We ran r²SCAN+rVV10 on a 3-atom Ta cluster on monolayer WS2 (lowest heaped or upright form) and found that its smallest Ta-Ta separation within the cluster is 2.55 Å, its distance to the nearest surface S atom is 2.30 Å, its net Bader charge of the cluster is 1.68 e, its net spin magnetisation of the cluster by Hirshfeld partitioning is 1.1 μ_B and its metal–support adhesion energy of the whole cluster, with the free cluster held in its adsorbed shape (positive if bound) is 3.80 eV.

When a 4-atom Ta cluster on bare WC(0001), ending in W (lowest heaped or upright form) is calculated with r²SCAN+rVV10, the smallest Ta-Ta separation within the cluster is 2.46 Å, the distance to the nearest surface W atom is 2.72 Å, the net Bader charge of the cluster is 0.73 e, the net spin magnetisation of the cluster by Hirshfeld partitioning is 0.0 μ_B and the metal–support adhesion energy of the whole cluster, with the free cluster held in its adsorbed shape (positive if bound) is 14.38 eV.